Crystal, Symmetry, Case, Theory, Remark, Result
AlPt6Y2, "C2/m, no. 12", -, r²SCAN, -, DOS within ~0.2 eV of E_F 0.416 states/eV per atom
ordered Sc2S0.5Se2.5, "C2/m, no. 12", "neutral antisite sulfur on the selenium sublattice (S_Se) (site 1 of 3), 30 atoms per supercell", HSEsol, -, DOS within ~0.4 eV of E_F 0.032 states/eV per atom
GaNi2O4, "I41/amd, no. 141", "cobalt atom occupying a nickel lattice site (Co_Ni), 1/8 substitution", r²SCAN, -, cell parameter a 5.772 Å; unit-cell parameter c 8.206 Å; average distance from the dopant site to its 6 nearest neighbors 1.910 Å; volumetric strain based on volume per atom -0.486 %
As3BGaIn3P2, "C2, no. 5", -, MACE-MPA-0 (machine-learned potential), -, bulk modulus B 64 GPa
Sr2Rh4NiSb3, P-4m2, "neutral Sr-on-Rh antisite (site 3 of 3), 30-atom cell, from the pure elements", PET-OMat-S (machine-learned potential), -, E_f 1.80 eV
PtGaS, P21, "(100) surface, 11.0 Å film", HISS, -, valence band maximum below the vacuum level 5.59 eV
PtCu2Al2, P3m1, "(11-20) surface, 4.1 Å film", HISS+SOC, -, work function 4.48 eV
Ni7Pd3, "P-6m2, no. 187", -, r²SCAN, -, DOS within ~0.4 eV of E_F 1.222 states/eV per atom; degree of spin polarisation around E_F -62.67 %; highest spin moment of any atom 0.914 μB
GaMg3, -, "(111)-oriented slab, ~12 Å thick, outermost Ga replaced by Al", GGA-PBEsol, doubtful, DOS within ~0.2 eV of E_F 0.389 states/eV per atom
ordered Ga0.25Al0.75As, "R3m, no. 160", "tin atom occupying an aluminum lattice site (Sn_Al) (site 4 of 6), 1/18 substitution", r2SCAN+rVV10, doubtful, net magnetic moment of the simulation cell (spin only) 0.389 μB; highest spin moment of any atom 0.066 μB
AsLaSbY, "R3m, no. 160", -, BEEF-vdW, -, DOS within ~0.4 eV of E_F 0.166 states/eV per atom
BaZnOS, Pca21, "(100) surface, 6.2 Å film", GGA-PBEsol, -, surface formation energy 0.39 J/m^2
Sr2FeNiO6, Fm-3m, -, r2SCAN+rVV10, -, DOS within ~0.4 eV of E_F 0.479 states/eV per atom; highest spin moment of any atom 2.905 μB
Al4As4CdS, "R3m, no. 160", "zinc atom occupying an aluminum lattice site (Zn_Al) (site 3 of 4), 1/16 substitution", LDA, doubtful: it includes the strain energy of another functional's geometry, substitution energy 1.62 eV
GaO6Sc3, "R-3, no. 148", "zinc atom occupying a gallium lattice site (Zn_Ga) (site 1 of 2), 1/4 substitution", r²SCAN, -, substitution energy 3.32 eV
TiSn4Se10, P-3m1, "neutral Sn vacancy (site 1 of 2), 45-atom cell, from the pure elements", LDA, doubtful: it includes the strain energy of another functional's geometry, E_f 4.52 eV